Simulation summary

| Formula | Space group | System | Method | Remark | Result |
|---|---|---|---|---|---|
| cubic Y2O3 | Ia-3 | N on O's site next to Si on Y's site, charge 0, C1 symmetry, local vibrational mode: the 2nd highest of 4, mainly a stretch of O-Si | r2SCAN | its lab check passed, but had no case like this | harmonic ¹⁴N → ¹⁵N isotope shift for the defect N atom -0.6 cm⁻¹; Δω_harm (²⁸Si→³⁰Si at defect Si) -4.0 cm⁻¹; change in harmonic vibrational frequency on ¹⁸O labelling of one ¹⁶O lying 1.72 Å from the Si of the defect -23.4 cm⁻¹ |
| freestanding (100)-oriented cubic fluorite CeO2 (Fm-3m) film 6 cation layers thick | - | surface excess of 1 O per 29 Å² on each side, as peroxo species | HSE06 on r2SCAN+rVV10 geometries | not checked against measurements; the k-mesh can miss a band edge | electron affinity from the bulk CBM, averaged over both surfaces 5.21 eV |
| an extra Li atom in amorphous HfAl2O5 | - | charge +1, mean over cells | r2SCAN | a learned potential made the glass | QTAIM charge of Li at the start of migration 0.90 e; total magnetic moment in the initial state of migration 0.0 μB; shortest interatomic distance to Li in the initial state of migration 1.86 Å; strain energy of the glass in the initial state of migration 0.39 eV |
| gas-phase dissociative electron attachment e⁻ + PH2(hmds) → PH(hmds) + H⁻ | - | hmds: bis(trimethylsilyl)amido | r2SCAN-D4//ωB97X-D3(BJ) | not checked against measurements | thermodynamic threshold energy at 0 K 2.33 eV |
| amorphous SiO2 capped with amorphous ZrO2 | - | O atom (bonded to 1 Si at 1.63 Å and 2 Zr at 2.12 to 2.19 Å; 5.0 Å from the defect's centre; 0.1 Å into the amorphous ZrO2 from the interface) at an O vacancy (charge 0; 2.8 Å into the amorphous ZrO2 from the interface) in a stack | r2SCAN ΔSCF on HSE06 geometries | atoms' shifts narrowly missed their lab check; one small model of the interface; includes a wider rearrangement of the stack; atoms move off their sites | ΔBE(O 1s) vs. the interior mean of defect-free amorphous ZrO2 0.77 eV |
| cubic diamond (carbon) | - | (As_C + C_i) complex, charge +2, C1 but nearly Cs symmetry, local vibrational mode: the highest of 3 found about its light atoms, mainly a stretch of C-C | r2SCAN | - | harmonic vibrational frequency 1865 cm⁻¹; vibrational frequency in the harmonic approximation with the defect's C labelled as ¹³C rather than ¹²C 1828 cm⁻¹; harmonic frequency with one ¹²C atom 1.30 Å from the defect's C replaced by ¹³C 1836 cm⁻¹ |
| cyclo[C(CHCH)CH(O)CHCHCH]_ads → cyclo[C(CHC)CH(O)CHCHCH]_ads + H_ads at the rhodium (100) surface | - | - | rev-vdW-DF2 | - | C-H bond length in the transition state (breaking bond) 1.53 Å; imaginary frequency of the transition state (magnitude, rigid slab) 724 cm⁻¹; net Bader charge of the adsorbate at the transition state -0.89 e; ZPE(TS) − ZPE(reactant state) -0.17 eV |
| hydroxylated α-Al2O3(0001) slab bearing 15.3 bridging OH per square nanometer of surface | - | band of the bend of OH bonded to two Al (the 2nd highest in wavenumber of 3 such; one mode per cell) at the reacting site after the step O-H* + O-Hf(OH)3* → (O)2Hf(OH)2* + H2O (earlier: HfCl4 binds at O-H and loses Cl as HCl, then H2O replaces the grafted group's Cl with OH, releasing HCl (three times)), 1.4 nm² surface cell | rev-vdW-DF2 | not checked against measurements; the product may have lower forms | IIR per cell (E ⊥ surface) 0.0 km/mol |